Computed values

With CCSD(T)//ωB97X-D3(BJ), we obtain for the gas-phase ion-pair formation e⁻ + BMeBr → BMe⁺ + Br⁻ + e⁻ (remark: not checked against measurements) a thermochemical threshold energy at 0 K of 8.75 eV.
Calculations on a freestanding 1.12 nm thick membrane with (111) surface orientation, made of CoSi2 [#225] (11-layer slab, Si-terminated on both sides, outermost Si–Si interlayer spacing 1.53 Å before relaxation, transport along [1-21] at 300 K) with PBEsol on rescaled r²SCAN geometries (remark: not checked against measurements) yield a ballistic conductance per width of 10.9 G₀/nm, a ballistic conductance per cross-sectional area of 0.753 ×10¹⁵ S/m², a ratio to the bulk's ballistic conductance per area of 0.919 and a ratio to the bulk's conductivity (at the same constant relaxation time) of 0.621.
With HISS, we obtain for self-trapped holes (a peroxide at charge +2) in amorphous Ga-Zn oxide (Ga:Zn = 2:1) (on atoms within a few Å of an O site at the top of the valence band, originally bonded to Zn at 1.81 Å, Zn at 1.84 Å, Zn at 1.91 Å) (remark: a learned potential made the glass; not checked against measurements, and a related check on crystals missed; one site in one model) a transition level below conduction band (+2/0) of 2.66 eV and a transition level above valence band (+2/0) of 1.04 eV.
With transition-state theory on HSE06-D3(BJ)//r²SCAN+rVV10, we obtain for the reaction O-H* + Ru(EtCp)2 → O-Ru(EtCp)* + EtCpH (Ru(EtCp)2 = bis(ethylcyclopentadienyl)ruthenium) at a full inhibitor layer of acetic acid (bound by AcOH + OH* → C2H3O2* + H2O; 3.4 per nm²) on amorphous SiO2 surface with an OH density of 4.1 nm⁻² (1.45 nm² surface unit cell, gas-phase pressure of 10 Pa) (remark: not checked against measurements; one patch of a glass that a learned potential made; the slab has a lower form; with estimated vibrations) a Arrhenius activation energy of the reaction from the adsorbed state (250 °C) of 3.20 eV, a log10 of the rate constant of the reaction from the adsorbed state in s⁻¹ (250 °C) of -19.7, a log10 of the reverse rate constant in s⁻¹ (250 °C) of 8.0 and a log10 of the reaction probability per collision (250 °C) of -30.9.
Calculations on a coherent epitaxial Rh film on Pd(100) with RPBE (remark: the same calculation in r2SCAN+rVV10 missed its lab check on wetting; the slab's magnetism may be an artefact) yield an energy per atom to add monolayer 2 from the unstrained bulk metal of -0.05 eV, an energy per atom to add monolayer 3 from the unstrained bulk metal of 0.00 eV and an energy per atom to bury the first monolayer under the substrate's top layer of -0.41 eV.
With LAK on r²SCAN geometries, we obtain for an O atom (bonded to 3 In and 1 Zn at 1.95 to 2.31 Å) in In-Ga-Zn oxide (amorphous, 3:1:2 metal atomic ratio) (melt-quench model no. 5, without defects) (remark: such values missed their lab check; a learned potential made the glass) a quadrupole coupling C_Q of ¹⁷O of 2.14 MHz.
With r²SCAN+rVV10//rev-vdW-DF2, we obtain for the reaction CH3CH2CH3* → CH3CH2CH2* + H* on Si-terminated TiSi(210) (axes b < c < a) (remark: not checked against measurements) a reaction energy (each species adsorbed separately) of 0.44 eV.
With rev-vdW-DF2, we obtain for the reaction NH* + O* → OH* + N* on Si-terminated hexagonal MoSi2(10-11) a N-H distance in the transition state (breaking bond) of 1.49 Å, a H-O distance in the transition state (forming bond) of 1.12 Å, a magnitude of the transition state's imaginary frequency (rigid slab) of 871 cm-1, a net Bader charge on the adsorbate in the transition state of -2.74 e and a zero-point correction to the forward barrier of -0.14 eV.
With DFT (r2SCAN), we obtain for a Zn atom (bonded to 5 O; 3.61 Å from the defect) at an O vacancy holding one H (charge +1; as H on metal; the missing O was bonded to 2 In, 1 Ga and 1 Zn; nearest metals Ga at 1.8 Å, In at 2.2 Å, In at 2.6 Å, Zn at 3.6 Å and Zn at 3.7 Å) in low-density a-InGaZnO4 model with ρ = 5.53 g·cm⁻³ (remark: such values missed their lab check; a learned potential made the glass; includes a lasting rearrangement of the glass) a quadrupole coupling C_Q of ⁶⁷Zn of -18.1 MHz and a field-gradient asymmetry η of 0.40.
With RPBE//rev-vdW-DF2, we obtain for the reaction C2H5* → C2H4* + H* on Si-terminated IrSi(011) (axes b < a < c) (remark: not checked against measurements) a reaction energy (each species adsorbed separately) of 0.73 eV.
With ωB97X-D3(BJ), we obtain for gaseous ICN⁻ (doublet, anion of: cyanogen iodide) a zero-point energy of 0.160 eV.
With DFT-LDA, we obtain for tetragonal (P42/nmc) Hf0.5Zr0.5O2:La with La at a cation-site fraction of 6.25% and compensating V_O at an O-site fraction of 1.56% (epitaxial constraint: polar phase (111), biaxial strain -1%, orientation of lowest energy for this phase, 1 SQS, Hf15Zr15La2O63) (remark: not checked against measurements; the tetragonal cell is distorted, and is tetragonal only on average) a shortest edge of the pseudocubic cell of 5.055 Å, a middle edge of the pseudocubic cell of 5.064 Å and a longest edge of the pseudocubic cell of 5.136 Å.
Calculations on AsH3 adsorbed on Si(110) at 1 ML H coverage (one H on every top-layer Si) (simulation cell cross-section 1.25 nm²) with rev-vdW-DF2//r²SCAN+rVV10 (remark: not checked against measurements) yield a molecular adsorption energy (negative if bound) of -0.15 eV.
With rev-vdW-DF2, we obtain for the reaction AlCpCl* → AlCl* + (Cp)* on Al/Co-terminated CoAl(110) a Al-C distance in the transition state (breaking bond) of 2.47 Å, a magnitude of the transition state's imaginary frequency (rigid slab) of 161 cm-1, a net Bader charge on the adsorbate in the transition state of 0.04 e and a zero-point correction to the forward barrier of -0.02 eV.
Calculations on the gas-phase reaction Ta(NH2)5 → Ta(NH2)4 + NH2 with ωB97M(2)//PBE0-D3(BJ) (remark: not checked against measurements) yield a bond dissociation enthalpy at 298 K of 356.1 kJ/mol.
Calculations on an isolated neutral Ni–Kr atom pair (ΔE = E_pair − ΣE_atom, lowest electronic state identified) with scalar-relativistic Hartree-Fock (remark: not checked against measurements) yield an interaction energy (0.25 Å apart) of 10287.3 eV, an interaction energy (0.3 Å apart) of 6803.3 eV, an interaction energy (0.35 Å apart) of 4490.8 eV, an interaction energy (0.4 Å apart) of 3089.5 eV, an interaction energy (0.45 Å apart) of 2217.5 eV and an interaction energy (0.5 Å apart) of 1627.4 eV.